Compound & Case & Method & Remark & Result \\
\hline
dissociation of adsorbed RhCl3 into adsorbed RhCl2 and Cl on Al/Rh-terminated RhAl(110) at a preadsorbed Rh coverage of 15.8 nm⁻² & A = 1.01 nm² & harmonic transition-state theory on r2SCAN+rVV10//rev-vdW-DF2 & the same calculation in rev-vdW-DF2 missed its lab check on clean surfaces' barriers; the surface itself rearranges; it may split as it lands; may be too fast, as any rise to the separated fragments isn't counted & log10 k_fwd (s⁻¹) at 200 °C 10.2; log10 k_fwd (s⁻¹) at 300 °C 10.7; log10 k_fwd (s⁻¹) at 400 °C 11.0 \\
reaction Ir(EtCp)(cod)* → Ir(cyclo[CCH2CH2CHCHCH2CH2CH])(EtCp)* + H* on Ir(211) precovered with 7.7 O per nm² & 1.82 nm² cell, cod: 1,5-cyclooctadiene & harmonic transition-state theory on rev-vdW-DF2 & this method missed its lab check on clean surfaces' barriers; the barrier may be too high, as the path starts above the reactants' lowest state; may be too fast, as any rise to the separated fragments isn't counted & log10 k_fwd (s⁻¹) at 200 °C -6.9; log10 k_fwd (s⁻¹) at 300 °C -3.4; log10 k_fwd (s⁻¹) at 400 °C -0.8 \\
reaction Rh(hfac)(CO)2* + O* → Rh(hfac)(CO)* + CO2* on Rh(111) precovered with 7.6 O per nm² & 1.57 nm² cell, hfac: hexafluoroacetylacetonate & harmonic transition-state theory on r2SCAN+rVV10//rev-vdW-DF2 & the same calculation in rev-vdW-DF2 missed its lab check on clean surfaces' barriers; the layer rearranges into a higher form than its reference, and a lower one may exist; the layer has a lower arrangement that the search missed; the search may have missed a lower arrangement of the layer; the barrier may be too low, as DFT didn't follow the whole path; DFT didn't follow the whole path; the slab's lower magnetic state isn't used; may be too fast, as any rise to the separated fragments isn't counted & log10 k_fwd (s⁻¹ per site, unit coverages) at 200 °C -2.4; log10 k_fwd (s⁻¹ per site, unit coverages) at 300 °C 0.3; log10 k_fwd (s⁻¹ per site, unit coverages) at 400 °C 2.2 \\
reaction Ti(CH3)2Cp2* → Ti(cyclo[CCHCHCHCH])(CH3)2(Cp)* + H* on Si/Ti-terminated Ti5Si3(0001) & - & harmonic transition-state theory on rev-vdW-DF2 & this method missed its lab check on barriers; the program warned about an electronic state; the barrier may be too low, as DFT didn't follow the whole path & log10 k_fwd (s⁻¹) at 200 °C 8.7; log10 k_fwd (s⁻¹) at 300 °C 9.4; log10 k_fwd (s⁻¹) at 400 °C 9.9; log10 of the probability of reaction per surface impingement from the gas at 300 °C 0.0 \\
dissociation of Mo(acac)3* into Mo(acac)2* and acac* on Mo(110) with 9.1 preadsorbed H atoms per nm² & 1.75 nm² cell, acac: acetylacetonate & harmonic transition-state theory on RPBE//rev-vdW-DF2 & may be too fast, as any rise to the separated fragments isn't counted & log10 k_fwd (s⁻¹) at 200 °C 10.7; log10 k_fwd (s⁻¹) at 300 °C 11.1; log10 k_fwd (s⁻¹) at 400 °C 11.4; log10(sr) at 300 °C, with sr the reactive sticking coefficient without blocking by the layer -7.2 \\
H2O* → OH* + H* on Cp-precovered Ru(10-15) (1.8 Cp/nm²) & A = 1.69 nm² & harmonic transition-state theory on RPBE//rev-vdW-DF2 & - & log10 k_fwd (s⁻¹) at 200 °C 6.7; log10 k_fwd (s⁻¹) at 300 °C 7.7; log10 k_fwd (s⁻¹) at 400 °C 8.4; base-10 logarithm of the per-site reverse rate constant in s⁻¹ at 300 °C and unit coverages -0.1 \\
reaction Ru(Me-amd)(CO)* → Ru(Me-amd)* + CO* on Al/Ru-terminated RuAl(110) & Me-amd: N,N'-dimethylacetamidinate & harmonic transition-state theory on r2SCAN+rVV10//rev-vdW-DF2 & the same calculation in rev-vdW-DF2 missed its lab check on barriers; the slab's lower magnetic state isn't used & log10 k_fwd (s⁻¹) at 200 °C 7.8; log10 k_fwd (s⁻¹) at 300 °C 8.8; log10 k_fwd (s⁻¹) at 400 °C 9.5; base-10 logarithm of the per-site reverse rate constant in s⁻¹ at 300 °C and unit coverages 5.6 \\
cleavage of Si2Cl6* into SiCl2SiCl3* + Cl* on a CoSi2(111) slab terminated by Si and pre-covered by 1.3 diisopropylacetamidinate per nm² & 1.49 nm² cell, iPr-amd: N,N'-diisopropylacetamidinate & harmonic transition-state theory on RPBE//rev-vdW-DF2 & may be too fast, as any rise to the separated fragments isn't counted; the reactant is unbound in this method, so this means little & log10 k_fwd (s⁻¹) at 200 °C -6.9; log10 k_fwd (s⁻¹) at 300 °C -3.5; log10 k_fwd (s⁻¹) at 400 °C -1.2 \\
reaction Me-amd* → CH3NC(CH3)NCH2* + H* on Al/Cu-terminated η2-CuAl(001) (axes b < c < a) & Me-amd: N,N'-dimethylacetamidinate & harmonic transition-state theory on r2SCAN+rVV10//rev-vdW-DF2 & the same calculation in rev-vdW-DF2 missed its lab check on barriers & log10 k_fwd (s⁻¹) at 200 °C -4.4; log10 k_fwd (s⁻¹) at 300 °C -1.4; log10 k_fwd (s⁻¹) at 400 °C 0.7; base-10 logarithm of the per-site reverse rate constant in s⁻¹ at 300 °C and unit coverages 0.8 \\
conversion of adsorbed Al(CH3)3 and adsorbed Ti(CH3)Cl3 into adsorbed Al(CH3)3Cl and adsorbed Ti(CH3)Cl2 on Al-terminated Al3Ti(110) & - & harmonic transition-state theory on optB88-vdW//rev-vdW-DF2 & the same calculation in rev-vdW-DF2 missed its lab check on barriers; the program warned about an electronic state; only an estimate, as no saddle converged; further bonds break past the saddle & log10 k_fwd (s⁻¹ per site, unit coverages) at 200 °C -0.1; log10 k_fwd (s⁻¹ per site, unit coverages) at 300 °C 2.4; log10 k_fwd (s⁻¹ per site, unit coverages) at 400 °C 4.1; base-10 logarithm of the per-site reverse rate constant in s⁻¹ at 300 °C and unit coverages 5.5 \\
CH2NH2* → CH2* + NH2* step on the Ni/Si-terminated NiSi(010) slab (bulk axes ordered b < a < c) & - & harmonic transition-state theory on RPBE//rev-vdW-DF2 & - & log10 k_fwd (s⁻¹) at 200 °C 2.6; log10 k_fwd (s⁻¹) at 300 °C 4.7; log10 k_fwd (s⁻¹) at 400 °C 6.2; base-10 logarithm of the per-site reverse rate constant in s⁻¹ at 300 °C and unit coverages -0.4 \\
reaction Co(acac)2* → Co(CH3C(O)CHC(CH2)O)(acac)* + H* on Al/Co-terminated CoAl(110) & acac: acetylacetonate & harmonic transition-state theory on optB88-vdW//rev-vdW-DF2 & the same calculation in rev-vdW-DF2 missed its lab check on barriers; the program warned about an electronic state & log10 k_fwd (s⁻¹) at 200 °C 8.4; log10 k_fwd (s⁻¹) at 300 °C 9.2; log10 k_fwd (s⁻¹) at 400 °C 9.8 \\
CH3N(CH)CH2* fragmentation step giving CH3NCH2* + CH* on an Pt(111) slab & - & harmonic transition-state theory on RPBE//rev-vdW-DF2 & - & log10 k_fwd (s⁻¹) at 200 °C -3.1; log10 k_fwd (s⁻¹) at 300 °C -0.3; log10 k_fwd (s⁻¹) at 400 °C 1.6; base-10 logarithm of the per-site reverse rate constant in s⁻¹ at 300 °C and unit coverages 1.7 \\
surface reaction MoO2Cl2_ad → MoO2Cl_ad + Cl_ad on Si-terminated MoSi2(112) (tetragonal phase) in the presence of 5.6 coadsorbed I per nm² & A = 1.24 nm² & harmonic transition-state theory on optB88-vdW//rev-vdW-DF2 & the same calculation in rev-vdW-DF2 missed its lab check on clean surfaces' barriers; the surface itself rearranges; the layer rearranges into a higher form than its reference, and a lower one may exist; the search may have missed a lower arrangement of the layer; only an estimate, as no saddle converged; may be too fast, as any rise to the separated fragments isn't counted; further bonds break past the saddle & log10 k_fwd (s⁻¹) at 200 °C 7.9; log10 k_fwd (s⁻¹) at 300 °C 8.8; log10 k_fwd (s⁻¹) at 400 °C 9.4; log10(sr) at 300 °C, with sr the reactive sticking coefficient without blocking by the layer 0.0 \\
the reaction Hf(N(CH3)2)* + H* → Hf* + HN(CH3)2* on Hf/N-terminated HfN(100) & - & harmonic transition-state theory on RPBE//rev-vdW-DF2 & the saddle is only one stage's, and another may be higher; DFT didn't follow the whole path & log10 k_fwd (s⁻¹ per site, unit coverages) at 200 °C -7.9; log10 k_fwd (s⁻¹ per site, unit coverages) at 300 °C -4.2; log10 k_fwd (s⁻¹ per site, unit coverages) at 400 °C -1.6; base-10 logarithm of the per-site reverse rate constant in s⁻¹ at 300 °C and unit coverages 8.7 \\
reaction Zr(cyclo[CCHCHCHCH])* → Zr* + cyclo[CCHCHCHCH]* on Al-terminated D023-ZrAl3(110) & - & harmonic transition-state theory on rev-vdW-DF2 & this method missed its lab check on barriers & log10 k_fwd (s⁻¹) at 200 °C -10.9; log10 k_fwd (s⁻¹) at 300 °C -6.7; log10 k_fwd (s⁻¹) at 400 °C -3.7; base-10 logarithm of the per-site reverse rate constant in s⁻¹ at 300 °C and unit coverages 7.2 \\
reaction Ni(iPr-amd)2* → Ni(iPr-amd)* + iPr-amd* on Al/Ni-terminated NiAl(110) precovered with 2.4 CH3 per nm² & 1.64 nm² cell, iPr-amd: N,N'-diisopropylacetamidinate & harmonic transition-state theory on RPBE//rev-vdW-DF2 & only an estimate, as no saddle converged; may be too fast, as any rise to the separated fragments isn't counted; the reactant is unbound in this method, so this means little & log10 k_fwd (s⁻¹) at 200 °C 5.6; log10 k_fwd (s⁻¹) at 300 °C 6.9; log10 k_fwd (s⁻¹) at 400 °C 7.8 \\
reaction Cu(hfac)2* → Cu(hfac)* + hfac* on Al-terminated θ-CuAl2(001) precovered with 10.9 H per nm² & 1.83 nm² cell, hfac: hexafluoroacetylacetonate & harmonic transition-state theory on optB88-vdW//rev-vdW-DF2 & the same calculation in rev-vdW-DF2 missed its lab check on clean surfaces' barriers; the surface itself rearranges; the layer rearranges into a higher form than its reference, and a lower one may exist; it may split as it lands; the saddle has no imaginary mode on a rigid slab; may be too fast, as any rise to the separated fragments isn't counted & log10 k_fwd (s⁻¹) at 200 °C 11.9; log10 k_fwd (s⁻¹) at 300 °C 12.0; log10 k_fwd (s⁻¹) at 400 °C 12.1 \\
AlHI* ⟶ AlI* + H* at the Al-terminated (110) facet of γ-phase TiAl & - & harmonic transition-state theory on optB88-vdW//rev-vdW-DF2 & the same calculation in rev-vdW-DF2 missed its lab check on barriers; no saddle, as the path falls straight to the products & log10 k_fwd (s⁻¹) at 200 °C 10.9; log10 k_fwd (s⁻¹) at 300 °C 11.2; log10 k_fwd (s⁻¹) at 400 °C 11.3; base-10 logarithm of the per-site reverse rate constant in s⁻¹ at 300 °C and unit coverages 6.9 \\
bond scission in SiICH3* giving CH3* and SiI* on C49-TiSi2(021) terminated by Si atoms (lattice constants a < c < b) & - & harmonic transition-state theory on RPBE//rev-vdW-DF2 & - & log10 k_fwd (s⁻¹) at 200 °C -1.1; log10 k_fwd (s⁻¹) at 300 °C 1.3; log10 k_fwd (s⁻¹) at 400 °C 3.0; base-10 logarithm of the per-site reverse rate constant in s⁻¹ at 300 °C and unit coverages -1.7 \\
C–SiI2 bond scission in cyclo[CH(SiI2)CHCHCHCH]* giving (Cp)* + SiI2* on Sc/Si-terminated ScSi(010) (lattice axes c < a < b) & - & harmonic transition-state theory on r2SCAN+rVV10//rev-vdW-DF2 & the same calculation in rev-vdW-DF2 missed its lab check on barriers; a reactant or product has no intact minimum; further bonds break past the saddle & log10 k_fwd (s⁻¹) at 200 °C 7.5; log10 k_fwd (s⁻¹) at 300 °C 8.5; log10 k_fwd (s⁻¹) at 400 °C 9.2 \\
reaction CoCp(CO)2* → Co(cyclo[CCHCHCHCH])(CO)2* + H* on Co/Si-terminated CoSi(100) precovered with 1.9 (Cp) per nm² & A = 1.56 nm² & harmonic transition-state theory on rev-vdW-DF2 & this method missed its lab check on clean surfaces' barriers; an adsorbed state may be short-lived; may be too fast, as any rise to the separated fragments isn't counted & log10 k_fwd (s⁻¹) at 200 °C 11.2; log10 k_fwd (s⁻¹) at 300 °C 11.6; log10 k_fwd (s⁻¹) at 400 °C 11.9 \\
the reaction CH2* → CH* + H* on Si-terminated MnP-type RhSi(011) (axes b < a < c) precovered with 12.6 Si per nm² & 1.58 nm² cell & harmonic transition-state theory on optB88-vdW//rev-vdW-DF2 & the same calculation in rev-vdW-DF2 missed its lab check on clean surfaces' barriers; the search may have missed a lower arrangement of the layer & log10 k_fwd (s⁻¹) at 200 °C -0.4; log10 k_fwd (s⁻¹) at 300 °C 2.0; log10 k_fwd (s⁻¹) at 400 °C 3.7; base-10 logarithm of the per-site reverse rate constant in s⁻¹ at 300 °C and unit coverages -2.2 \\